When Rb2O2 [I41/amd] is calculated with r2SCAN meta-GGA, the density is 3.02 g/cm³, the energy above competing phases is 131 meV/atom and the cohesive energy is 2.79 eV/atom. Experimentally, Rb2O2 (Immm) has a density of 3.802 g/cm³ (X-ray density).
When CeCrF6 [No. 87] is calculated with r2SCAN meta-GGA, the density is 3.53 g/cm³, the energy above competing phases is 64 meV/atom and the cohesive energy is 5.29 eV/atom.
We ran r2SCAN meta-GGA on EuCoIrAs2 [No. 119] and found that its density is 9.87 g/cm³, its energy above competing phases is 60 meV/atom, its cohesive energy is 4.63 eV/atom and its states at Fermi level is 0.57 per eV per atom.
We ran r2SCAN meta-GGA on LaAcMo2N6 [No. 146] and found that its density is 7.91 g/cm³, its energy above competing phases is -1 meV/atom and its cohesive energy is 5.83 eV/atom.
When KRh2B2 [No. 70] is calculated with r2SCAN meta-GGA, the density is 5.89 g/cm³, the cohesive energy is 5.06 eV/atom and the states at Fermi level is 0.27 per eV per atom.
We ran r2SCAN+rVV10 on LiAl3Sb2Te2 [No. 115] and found that its density is 4.15 g/cm³, its energy above competing phases is 13 meV/atom and its cohesive energy is 3.45 eV/atom.
We ran r2SCAN meta-GGA on NaLiO [Pnma] and found that its density is 2.61 g/cm³, its energy above competing phases is 39 meV/atom and its cohesive energy is 3.46 eV/atom.
When NpRh2Al2 [I4/mmm] is calculated with GGA-PBE, the density is 9.21 g/cm³, the energy above competing phases is 313 meV/atom, the cohesive energy is 5.25 eV/atom and the states at Fermi level is 1.57 per eV per atom.
We ran r2SCAN+U on Mn2FeAsO8 [No. 71] and found that its density is 5.36 g/cm³ and its energy above competing phases is 16 meV/atom.
When LiSc2Al3 [No. 194] is calculated with GGA-PBE, the density is 2.71 g/cm³, the energy above competing phases is 16 meV/atom, the cohesive energy is 3.73 eV/atom and the states at Fermi level is 0.62 per eV per atom.
When GdNi2RhB [P4/mmm] is calculated with r2SCAN meta-GGA, the density is 9.53 g/cm³, the energy above competing phases is 96 meV/atom, the cohesive energy is 5.47 eV/atom and the states at Fermi level is 0.69 per eV per atom.
We ran r2SCAN+rVV10 on RaIBr [No. 62] and found that its density is 6.08 g/cm³, its energy above competing phases is -46 meV/atom and its cohesive energy is 3.87 eV/atom.